First-principles data

| Compound | Functional | Spacing [Å] |
|---|---|---|
| Cd(0001) on In$_2$O$_3$(110) (bixbyite structure) | r²SCAN+rVV10 | 2.40 |
| NiAl(110) on BeO(11$\bar{2}$0) (wurtzite structure) | r²SCAN+rVV10 | 2.30 |